Relaxed structures from a DFT study of Br on N's site in Al7BN8 (Cm)

They can include metastable forms and reference structures, such as a clean host or a free molecule. Learned potentials proposed many of the starting structures, and made any amorphous part.

A periodic cell (Al42B6BrN47, charge -3, atomic moments summing to 0.4 μB), relaxed in r2SCAN with forces of up to 0.15 eV/Å left:
96
Lattice="9.7657 0 0.0055 4.8829 -9.1373 0.0027 -0.0177 0 -10.5579" pbc="T T T"
Al 14.575 -9.124 -10.542
Al 5.008 -6.054 -10.548
N 12.898 -6.148 -10.52
Al 9.86 -3.084 -10.548
N 7.987 -3.004 -10.49
Al 7.403 -7.634 -9.711
N 10.392 -7.614 -9.678
Al 2.509 -1.496 -9.719
N 5.495 -1.543 -9.68
N 10.382 -1.533 -9.671
Al 12.277 -7.748 -9.643
N 5.511 -7.597 -9.649
Al 2.487 -4.639 -9.623
N 10.365 -4.607 -9.605
N 5.475 -4.532 -9.587
Al 7.362 -4.509 -9.592
Al 7.38 -1.399 -9.63
Al 9.521 -1.784 -8.065
Al 4.644 -7.33 -8.047
N 8.051 -7.76 -7.88
Al 9.992 -7.584 -7.883
Al 5.108 -1.554 -7.883
N 3.168 -1.374 -7.889
N 3.002 -4.593 -7.775
Al 4.913 -4.562 -7.812
Al 9.798 -4.578 -7.832
N 12.621 -7.219 -7.725
N 7.888 -4.542 -7.748
N 7.74 -1.917 -7.71
Al 12.356 -9.134 -7.2
B 3.113 0 -7.152
N 10.489 -9.136 -7.026
N 5.496 -6.108 -6.973
N 10.526 -6.028 -6.963
N 10.389 -3.02 -7.013
Al 2.491 -2.95 -6.965
Br 0.747 -0.001 -7
Al 7.363 -6.19 -6.94
B 12.163 -5.966 -6.94
B 7.286 -3.168 -6.925
N 5.652 -3.102 -6.949
N 3.149 -0.003 -5.683
N 12.699 -6.006 -5.405
N 7.855 -3.116 -5.363
Al 9.848 -9.134 -5.263
N 12.8 -9.136 -5.295
Al 9.756 -3.036 -5.257
N 7.967 -6.173 -5.199
Al 4.834 -6.093 -5.182
Al 9.83 -6.078 -5.225
N 3.073 -2.957 -5.21
Al 4.941 -3.049 -5.222
Al 9.669 -0.002 -4.829
N 10.37 -7.604 -4.36
Al 12.229 -7.581 -4.383
N 5.497 -4.568 -4.351
N 5.48 -1.524 -4.353
Al 7.332 -1.543 -4.391
N 5.532 -7.6 -4.329
Al 7.362 -4.653 -4.31
Al 2.479 -4.486 -4.311
N 10.354 -4.533 -4.342
N 10.376 -1.563 -4.301
Al 7.466 -7.795 -4.242
Al 2.568 -1.334 -4.247
N 12.744 -7.847 -2.567
Al 9.787 -7.623 -2.58
Al 4.907 -7.497 -2.561
Al 4.876 -4.638 -2.588
Al 9.84 -4.59 -2.556
Al 4.862 -1.55 -2.578
N 7.917 -1.449 -2.586
N 7.938 -4.645 -2.48
N 2.971 -4.406 -2.455
Al 9.845 -1.525 -2.509
N 7.923 -7.278 -2.385
N 2.981 -1.82 -2.384
Al 7.402 -9.108 -1.915
Al 12.32 -6.144 -1.753
N 5.659 -0.033 -1.78
B 7.323 -0.031 -1.818
N 5.519 -9.086 -1.723
N 10.457 -6.109 -1.718
N 5.77 -6.033 -1.667
B 7.389 -6.022 -1.669
B 2.458 -3.088 -1.683
N 5.516 -3.078 -1.729
N 10.552 -3.074 -1.698
Al 7.359 -3.028 -1.689
N 7.831 -0.026 -0.355
N 8 -9.133 -0.058
N 2.987 -3.098 -0.059
Al 9.8 -6.102 -0.003
N 7.91 -6.028 -0.043
Al 4.884 -3.054 -0.007
Al 4.994 -0.009 -0.028

A periodic cell (Al42B6BrN47, charge -1, atomic moments summing to 0.4 μB), relaxed in r2SCAN with forces of up to 0.27 eV/Å left:
96
Lattice="9.7657 0 0.0055 4.8829 -9.1373 0.0027 -0.0177 0 -10.5579" pbc="T T T"
N 12.918 -6.141 -10.501
N 8.034 -2.997 -10.504
Al 9.703 -0.002 -10.503
N 5.535 -7.597 -9.664
Al 7.423 -7.644 -9.684
N 10.407 -7.603 -9.675
Al 2.54 -1.497 -9.686
N 5.522 -1.536 -9.679
N 10.418 -1.544 -9.659
Al 12.293 -7.741 -9.635
Al 2.506 -4.632 -9.62
N 10.384 -4.609 -9.612
N 5.502 -4.529 -9.615
Al 7.39 -4.507 -9.617
Al 7.408 -1.398 -9.638
Al 4.664 -7.347 -8.064
Al 9.544 -1.792 -8.06
Al 10.013 -7.584 -7.877
Al 5.132 -1.557 -7.88
N 8.071 -7.766 -7.84
N 3.029 -4.604 -7.776
Al 4.939 -4.555 -7.84
Al 9.824 -4.585 -7.837
N 7.915 -4.536 -7.772
N 3.191 -1.375 -7.843
N 12.645 -7.234 -7.711
N 7.758 -1.907 -7.715
Al 7.489 -0.002 -7.201
B 3.116 -0.001 -7.092
Br 5.639 -9.136 -7.004
Al 7.387 -6.172 -6.97
N 5.523 -6.108 -7.015
N 10.557 -6.031 -6.954
N 5.676 -3.11 -6.955
Al 2.504 -2.969 -6.974
N 10.404 -3.029 -7.011
N 5.618 -0.001 -7.03
B 12.183 -5.973 -6.936
B 7.299 -3.169 -6.937
N 3.162 -0.001 -5.574
N 12.748 -6.022 -5.362
N 7.865 -3.117 -5.365
Al 4.882 -6.092 -5.27
Al 9.764 -3.046 -5.266
Al 5.019 0 -5.283
N 7.922 -0.001 -5.295
N 7.973 -6.158 -5.22
Al 9.842 -6.08 -5.231
Al 4.959 -3.06 -5.233
N 3.09 -2.982 -5.224
Al 9.677 -0.001 -4.858
N 10.374 -7.611 -4.352
Al 12.23 -7.592 -4.404
N 5.491 -1.527 -4.355
Al 7.348 -1.548 -4.406
Al 7.433 -7.719 -4.302
N 5.509 -7.578 -4.315
N 5.487 -4.598 -4.344
Al 7.369 -4.645 -4.33
Al 2.486 -4.494 -4.332
N 10.37 -4.541 -4.342
N 10.393 -1.561 -4.313
Al 2.55 -1.421 -4.305
N 12.829 -7.725 -2.599
Al 9.826 -7.594 -2.574
Al 9.845 -4.589 -2.566
Al 4.964 -4.55 -2.569
Al 4.942 -1.544 -2.577
N 7.949 -1.417 -2.602
Al 4.988 -7.596 -2.522
N 7.936 -4.67 -2.493
N 3.056 -4.471 -2.497
Al 9.872 -1.543 -2.52
N 7.934 -7.372 -2.444
N 3.05 -1.769 -2.448
Al 2.521 -0.002 -1.812
N 5.697 0 -1.799
B 7.359 -0.001 -1.827
N 5.73 -6.054 -1.725
B 7.383 -6.055 -1.697
N 10.457 -6.093 -1.709
Al 12.296 -6.126 -1.686
B 2.5 -3.087 -1.699
N 10.613 -3.085 -1.722
N 5.573 -3.044 -1.713
Al 7.412 -3.014 -1.689
N 0.665 -0.001 -1.69
N 7.853 -0.001 -0.371
N 7.901 -6.052 -0.09
N 3.018 -3.088 -0.093
Al 5.047 -6.056 -0.001
Al 9.798 -6.098 0.005
Al 9.929 -3.083 0.001
Al 4.915 -3.041 0.002
N 3.154 -0.001 -0.037
Al 5.035 -0.001 -0.023

A periodic cell (Al42B6BrN47, charge +1, atomic moments summing to 0.4 μB), relaxed in r2SCAN with forces of up to 0.23 eV/Å left:
96
Lattice="9.7657 0 0.0055 4.8829 -9.1373 0.0027 -0.0177 0 -10.5579" pbc="T T T"
N 12.899 -6.064 -10.516
N 8.029 -3.05 -10.532
Al -0.008 -0.005 -10.548
N 3.095 -0.034 -10.509
Al 4.965 -0.004 -10.542
N 5.49 -7.604 -9.655
N 10.35 -7.591 -9.658
Al 12.205 -7.575 -9.702
Al 7.32 -1.557 -9.702
N 5.471 -1.544 -9.66
N 10.381 -1.534 -9.663
Al 7.392 -7.658 -9.63
N 10.379 -4.601 -9.622
Al 2.517 -4.526 -9.605
N 5.492 -4.539 -9.629
Al 7.374 -4.537 -9.64
Al 2.54 -1.582 -9.592
Al 4.699 -7.222 -8.057
Al 9.613 -1.904 -8.064
Al 9.94 -7.613 -7.86
Al 4.917 -4.497 -7.858
Al 5.008 -1.537 -7.869
N 8.02 -7.719 -7.763
N 12.684 -7.503 -7.825
Al 9.859 -4.63 -7.843
N 7.932 -4.446 -7.793
N 7.819 -1.695 -7.825
N 3.023 -4.829 -7.74
N 3.133 -1.246 -7.718
Al 2.546 -3.034 -7.103
Br 5.546 -9.122 -7.045
B 7.915 -9.066 -6.957
Al 7.389 -6.079 -6.972
N 10.578 -6.108 -6.967
B 12.187 -6.099 -6.956
N 5.539 -6.038 -7
B 7.303 -3.078 -6.982
N 10.437 -3.089 -7.006
N 5.709 -3.048 -6.982
N 5.561 -0.008 -6.979
Al 7.392 -0.024 -6.974
N 7.968 -9.095 -5.399
N 12.747 -6.123 -5.377
N 7.873 -3.045 -5.402
Al 4.876 -6.085 -5.27
Al 4.981 -3.052 -5.251
Al 9.776 -3.052 -5.281
N 3.114 -3.042 -5.317
Al 9.862 -9.135 -5.226
N 7.995 -6.087 -5.242
Al 9.865 -6.091 -5.235
N 7.912 -0.007 -5.194
Al 14.571 -9.133 -4.873
N 5.496 -4.589 -4.363
Al 7.373 -4.595 -4.358
Al 2.492 -4.533 -4.406
N 10.378 -4.546 -4.368
Al 2.524 -1.55 -4.404
N 5.504 -7.572 -4.308
Al 7.4 -7.573 -4.337
N 10.362 -7.616 -4.315
Al 12.215 -7.613 -4.315
N 10.392 -1.557 -4.328
N 5.483 -1.526 -4.333
Al 7.337 -1.541 -4.332
Al 9.841 -4.592 -2.596
Al 4.956 -4.542 -2.592
N 3.047 -4.448 -2.571
N 3.037 -1.637 -2.562
Al 4.947 -1.539 -2.56
N 12.812 -7.736 -2.496
Al 4.964 -7.596 -2.517
Al 9.831 -7.602 -2.542
N 7.919 -7.494 -2.492
N 7.929 -4.703 -2.519
Al 9.853 -1.545 -2.535
N 7.934 -1.405 -2.514
B 2.474 -3.058 -1.771
N 10.596 -3.072 -1.768
B 12.228 -9.135 -1.709
N 5.719 -6.066 -1.743
B 7.349 -6.091 -1.714
N 10.433 -6.085 -1.707
Al 12.273 -6.06 -1.692
Al 7.389 -3.062 -1.698
N 5.551 -3.047 -1.707
N 0.657 -0.005 -1.711
Al 2.5 -0.022 -1.688
N 5.708 -0.001 -1.73
N 2.975 -3.055 -0.251
N 7.869 -6.094 -0.108
N 7.871 -0.001 -0.124
Al 5.031 -6.051 -0.021
Al 9.765 -6.081 0.001
Al 4.851 -3.05 0.002
Al 9.938 -3.086 -0.03

A periodic cell (Al42B6BrN47, charge -3, atomic moments summing to 0.4 μB), relaxed in r2SCAN with forces of up to 0.14 eV/Å left:
96
Lattice="9.7657 0 0.0055 4.8829 -9.1373 0.0027 -0.0177 0 -10.5579" pbc="T T T"
N 8.002 -9.099 -10.488
Al 9.891 -9.133 -10.53
Al 9.654 -6.091 -10.47
N 12.885 -6.071 -10.522
N 7.999 -3.064 -10.499
Al 4.864 -3.049 -10.533
Al 9.877 -3.021 -10.45
Al 14.617 -9.114 -10.429
Al 7.374 -7.448 -9.817
N 10.465 -7.609 -9.716
Al 12.3 -7.61 -9.652
N 5.498 -7.528 -9.709
Al 2.447 -4.604 -9.602
Al 7.41 -4.624 -9.573
N 10.354 -4.578 -9.617
N 5.488 -4.535 -9.627
Al 7.366 -1.552 -9.611
N 5.479 -1.543 -9.645
Al 2.509 -1.496 -9.55
N 10.399 -1.484 -9.521
N 8.382 -6.416 -8.568
Al 9.917 -7.423 -7.962
Al 4.753 -7.644 -7.934
Al 9.657 -4.6 -7.871
N 12.653 -7.328 -7.768
N 2.987 -4.696 -7.764
Al 4.895 -4.542 -7.848
N 7.749 -1.636 -7.753
Al 5.017 -1.5 -7.834
N 7.783 -4.189 -7.705
N 3.168 -1.69 -7.741
Al 9.7 -1.401 -7.714
Br 7.121 -8.385 -7.471
Al 7.34 -5.883 -7.074
Al 12.304 -9.058 -6.997
N 10.348 -9.018 -7.025
N 5.475 -6.083 -7.044
N 10.592 -6.004 -6.953
B 12.167 -6.027 -7.003
N 10.292 -3.089 -7
N 5.636 -3.02 -6.956
B 7.255 -2.965 -6.981
Al 2.365 -3.122 -6.907
B 2.442 -0.851 -6.464
Al 9.814 -0.155 -5.37
Al 4.864 -6.155 -5.312
N 7.974 -6.133 -5.321
Al 9.859 -6.096 -5.25
N 12.741 -6.112 -5.329
Al 9.705 -3.063 -5.263
N 7.818 -3.034 -5.341
N 3.082 -3.136 -5.176
Al 4.947 -3.075 -5.234
Al 4.959 -0.022 -5.244
N 7.889 -0.015 -5.196
N 3.116 -0.196 -5.143
N 5.49 -7.708 -4.44
Al 7.376 -7.676 -4.413
N 5.47 -4.642 -4.378
Al 7.346 -4.611 -4.409
N 10.357 -7.622 -4.325
Al 12.23 -7.647 -4.33
N 10.338 -4.567 -4.316
Al 12.216 -4.605 -4.308
Al 2.386 -1.668 -4.278
N 5.49 -1.554 -4.321
Al 7.353 -1.522 -4.315
N 10.274 -1.612 -4.238
Al 4.946 -7.678 -2.618
Al 9.799 -7.603 -2.559
N 7.886 -7.526 -2.58
N 7.888 -4.674 -2.6
Al 4.912 -4.57 -2.609
Al 4.918 -1.558 -2.565
N 12.791 -7.752 -2.503
Al 9.807 -4.586 -2.539
N 3.003 -4.464 -2.48
Al 9.783 -1.525 -2.485
N 7.878 -1.413 -2.468
N 2.998 -1.704 -2.443
N 5.652 -6.098 -1.829
B 7.309 -6.051 -1.825
N 10.387 -6.1 -1.676
Al 12.228 -6.113 -1.666
N 5.517 -3.076 -1.707
Al 7.362 -3.079 -1.67
N 10.559 -3.056 -1.66
B 2.436 -3.049 -1.653
N 0.638 -0.009 -1.654
Al 2.478 -0.016 -1.677
N 5.667 -0.018 -1.745
B 7.327 -0.037 -1.706
N 7.806 -6.019 -0.397
N 7.859 -0.031 -0.166
N 2.98 -3.046 -0.076
Al 5.005 -6.035 -0.039

A periodic cell (Al42B6BrN47, charge -2), relaxed in r2SCAN with forces of up to 0.15 eV/Å left:
96
Lattice="9.7657 0 0.0055 4.8829 -9.1373 0.0027 -0.0177 0 -10.5579" pbc="T T T"
Al 4.874 -9.119 -10.507
N 7.982 -9.099 -10.482
Al 9.637 -6.086 -10.479
N 12.876 -6.063 -10.536
Al 4.857 -3.056 -10.53
N 7.992 -3.069 -10.497
Al 9.866 -3.016 -10.453
Al 4.987 0.001 -10.527
Al 7.355 -7.448 -9.81
N 5.451 -7.567 -9.674
N 10.434 -7.608 -9.714
Al 12.259 -7.576 -9.683
Al 7.411 -4.632 -9.569
N 10.35 -4.573 -9.623
Al 12.207 -4.602 -9.61
N 5.486 -4.546 -9.627
Al 7.345 -1.572 -9.612
Al 2.489 -1.494 -9.55
N 5.459 -1.546 -9.63
N 10.369 -1.454 -9.514
N 8.364 -6.369 -8.577
Al 9.877 -7.428 -7.964
Al 4.8 -7.578 -7.873
Al 9.656 -4.616 -7.881
Al 4.907 -4.523 -7.853
N 12.681 -7.395 -7.822
N 2.999 -4.73 -7.78
N 7.794 -1.586 -7.768
Al 4.973 -1.494 -7.826
N 7.789 -4.154 -7.704
N 3.114 -1.695 -7.72
Al 9.753 -1.461 -7.7
Br 7.201 -8.343 -7.471
Al 7.349 -5.84 -7.06
Al 12.262 -9.06 -6.974
N 10.332 -9.021 -7.019
B 12.176 -6.063 -7.028
N 5.494 -6.042 -7.025
N 10.606 -6.031 -6.969
N 10.306 -3.119 -6.985
N 5.638 -2.993 -6.958
B 7.263 -2.938 -6.98
Al 2.378 -3.182 -6.913
B 2.392 -0.822 -6.486
Al 0.098 -0.138 -5.399
Al 4.869 -6.14 -5.299
N 7.989 -6.126 -5.319
Al 9.875 -6.108 -5.253
N 12.747 -6.128 -5.344
N 7.824 -3.025 -5.337
N 3.077 -3.131 -5.185
Al 4.953 -3.066 -5.23
Al 9.709 -3.087 -5.249
Al 4.933 -0.033 -5.238
N 7.932 -0.024 -5.212
N 3.083 -0.219 -5.147
N 5.501 -7.698 -4.453
Al 7.383 -7.671 -4.412
N 5.469 -4.631 -4.371
Al 7.349 -4.607 -4.403
Al 12.24 -7.663 -4.335
N 10.363 -7.641 -4.329
Al 2.458 -4.612 -4.319
N 10.348 -4.581 -4.315
N 10.281 -1.613 -4.258
N 5.495 -1.546 -4.314
Al 7.362 -1.515 -4.309
Al 2.397 -1.682 -4.243
Al 4.947 -7.672 -2.635
Al 9.807 -7.605 -2.559
N 7.892 -7.529 -2.583
N 7.889 -4.674 -2.596
Al 4.913 -4.569 -2.601
Al 4.931 -1.559 -2.555
N 12.792 -7.759 -2.499
Al 9.808 -4.589 -2.539
N 3.005 -4.462 -2.485
Al 9.784 -1.529 -2.503
N 7.883 -1.407 -2.453
N 3.008 -1.705 -2.431
N 5.647 -6.107 -1.826
B 7.303 -6.057 -1.828
N 10.385 -6.101 -1.675
Al 12.225 -6.107 -1.68
N 5.517 -3.078 -1.698
Al 7.36 -3.084 -1.667
N 10.558 -3.05 -1.662
N 0.647 -0.009 -1.687
Al 2.488 -0.012 -1.684
N 5.676 -0.018 -1.727
B 7.328 -0.034 -1.691
B 2.433 -3.046 -1.65
N 7.786 -6.03 -0.398
N 2.97 -3.041 -0.069
N 7.877 -0.022 -0.104
Al 4.996 -6.049 -0.033

A periodic cell (Al42B6BrN47, charge -4), relaxed in r2SCAN with forces of up to 0.15 eV/Å left:
96
Lattice="9.7657 0 0.0055 4.8829 -9.1373 0.0027 -0.0177 0 -10.5579" pbc="T T T"
N 8.019 -9.099 -10.49
Al 9.918 -9.131 -10.542
N 12.889 -6.103 -10.501
Al 4.874 -3.035 -10.529
N 7.999 -3.026 -10.493
Al 14.565 -9.107 -10.407
Al 9.667 -6.105 -10.447
Al 9.876 -3.015 -10.447
Al 7.394 -7.454 -9.801
N 10.503 -7.619 -9.719
N 5.521 -7.528 -9.704
Al 12.353 -7.714 -9.603
Al 7.399 -4.583 -9.582
N 10.354 -4.577 -9.614
Al 12.218 -4.622 -9.586
N 5.482 -4.53 -9.627
N 5.501 -1.534 -9.65
Al 7.41 -1.448 -9.58
Al 2.52 -1.491 -9.544
N 10.408 -1.484 -9.522
N 8.421 -6.482 -8.542
Al 4.695 -7.654 -7.954
Al 9.984 -7.421 -7.959
Al 9.656 -4.603 -7.865
N 2.98 -4.651 -7.75
Al 4.883 -4.547 -7.844
Al 5.056 -1.508 -7.838
N 12.632 -7.233 -7.699
N 7.779 -4.238 -7.705
N 3.202 -1.677 -7.744
N 7.715 -1.73 -7.707
Al 9.632 -1.417 -7.746
Br 7.025 -8.418 -7.465
Al 12.347 -9.061 -7.09
Al 7.343 -5.929 -7.084
N 10.363 -9.02 -7.035
N 5.469 -6.091 -7.049
B 12.169 -5.977 -6.964
N 10.279 -3.076 -7
B 7.25 -3.016 -6.971
N 10.587 -5.974 -6.93
Al 2.357 -3.076 -6.898
N 5.628 -3.05 -6.947
B 2.488 -0.85 -6.451
Al 9.78 -0.146 -5.385
Al 4.86 -6.155 -5.314
N 7.966 -6.14 -5.315
N 12.742 -6.08 -5.306
N 7.818 -3.066 -5.335
Al 9.699 -3.065 -5.261
Al 4.988 -0.016 -5.257
Al 9.849 -6.087 -5.243
N 3.079 -3.135 -5.162
Al 4.939 -3.087 -5.233
N 7.865 -0.014 -5.23
N 3.146 -0.176 -5.139
N 5.49 -7.71 -4.441
Al 7.376 -7.678 -4.407
Al 12.229 -7.637 -4.362
N 5.467 -4.648 -4.365
Al 7.341 -4.622 -4.396
Al 7.346 -1.532 -4.354
N 10.357 -7.611 -4.331
N 10.332 -4.562 -4.302
Al 12.211 -4.594 -4.284
Al 2.379 -1.648 -4.303
N 5.487 -1.562 -4.337
N 10.267 -1.601 -4.25
Al 4.942 -7.677 -2.618
N 12.789 -7.738 -2.551
Al 9.797 -7.6 -2.566
N 7.883 -7.517 -2.57
N 7.885 -4.674 -2.583
Al 4.909 -4.572 -2.597
Al 4.907 -1.558 -2.582
Al 9.804 -4.586 -2.523
N 3 -4.465 -2.459
N 2.989 -1.703 -2.45
Al 9.779 -1.517 -2.492
N 7.875 -1.428 -2.527
N 5.654 -6.097 -1.817
B 7.312 -6.046 -1.805
N 5.649 -0.02 -1.781
B 7.328 -0.043 -1.773
N 10.386 -6.104 -1.668
N 5.515 -3.069 -1.71
Al 7.363 -3.055 -1.668
N 10.556 -3.052 -1.659
Al 2.473 -0.015 -1.669
Al 12.23 -6.135 -1.647
B 2.437 -3.048 -1.648
N 0.633 -0.006 -1.65
N 7.814 -6.009 -0.373
N 7.84 -0.035 -0.321
N 2.985 -3.047 -0.072
Al 5.003 -6.042 -0.026

A periodic cell (Al42B6BrN47, charge -2), relaxed in r2SCAN with forces of up to 0.30 eV/Å left:
96
Lattice="9.7657 0 0.0055 4.8829 -9.1373 0.0027 -0.0177 0 -10.5579" pbc="T T T"
N 12.907 -6.149 -10.492
N 8.022 -2.989 -10.494
Al 9.722 -0.001 -10.531
N 5.53 -7.596 -9.671
Al 7.422 -7.64 -9.722
N 10.41 -7.606 -9.676
Al 2.538 -1.501 -9.724
N 5.526 -1.533 -9.68
N 10.412 -1.544 -9.667
Al 12.294 -7.755 -9.629
Al 2.5 -4.641 -9.606
N 10.378 -4.613 -9.603
N 5.496 -4.525 -9.606
Al 7.383 -4.499 -9.602
Al 7.41 -1.383 -9.632
Al 4.67 -7.346 -8.063
Al 9.55 -1.793 -8.059
N 8.071 -7.761 -7.888
Al 10.013 -7.588 -7.879
Al 5.133 -1.551 -7.882
N 3.19 -1.381 -7.89
N 3.027 -4.604 -7.764
Al 4.937 -4.551 -7.831
Al 9.821 -4.588 -7.828
N 7.913 -4.535 -7.759
N 12.651 -7.233 -7.706
N 7.765 -1.907 -7.71
B 3.126 -0.002 -7.156
Al 7.486 -0.001 -7.192
Al 7.395 -6.188 -6.964
N 5.528 -6.107 -7.015
N 10.559 -6.034 -6.952
N 5.677 -3.106 -6.953
Al 2.51 -2.952 -6.968
N 10.41 -3.031 -7.011
Br 0.744 0 -7.006
N 5.619 0 -7.021
B 12.19 -5.974 -6.926
B 7.306 -3.166 -6.927
N 3.152 -0.002 -5.675
N 12.755 -6.019 -5.359
N 7.873 -3.12 -5.362
Al 4.893 -6.097 -5.262
Al 9.776 -3.042 -5.259
Al 4.974 -0.001 -5.266
N 7.931 -0.001 -5.291
N 7.974 -6.175 -5.211
Al 9.84 -6.083 -5.228
Al 4.956 -3.057 -5.229
N 3.091 -2.964 -5.215
Al 9.685 -0.001 -4.842
N 10.382 -7.606 -4.357
Al 12.232 -7.593 -4.397
N 5.498 -1.532 -4.359
Al 7.349 -1.548 -4.4
Al 7.476 -7.788 -4.257
N 5.521 -7.577 -4.315
Al 7.371 -4.655 -4.323
N 5.488 -4.596 -4.342
Al 2.489 -4.484 -4.326
N 10.37 -4.543 -4.339
N 10.404 -1.561 -4.314
Al 2.592 -1.351 -4.261
N 12.843 -7.732 -2.596
Al 9.773 -7.627 -2.588
Al 9.835 -4.603 -2.562
Al 4.953 -4.537 -2.566
Al 4.888 -1.513 -2.59
N 7.963 -1.411 -2.6
Al 5.012 -7.587 -2.523
N 7.929 -4.633 -2.488
N 3.049 -4.508 -2.492
Al 9.896 -1.551 -2.521
N 7.901 -7.275 -2.398
N 3.015 -1.865 -2.403
Al 2.566 -0.001 -1.921
N 5.716 -0.001 -1.792
B 7.372 -0.001 -1.827
Al 12.286 -6.15 -1.686
N 10.445 -6.117 -1.715
N 5.713 -6.028 -1.713
B 7.377 -6.01 -1.68
B 2.493 -3.131 -1.682
N 10.596 -3.111 -1.71
N 5.561 -3.022 -1.717
Al 7.401 -2.99 -1.689
N 0.688 0 -1.706
N 7.871 -0.001 -0.372
N 7.898 -6.024 -0.07
N 3.014 -3.115 -0.074
N 3.155 -0.002 -0.075
Al 9.794 -6.102 0.003
Al 5.034 -6.049 0.001
Al 9.915 -3.09 0.004
Al 4.91 -3.038 0
Al 5.033 -0.001 -0.032
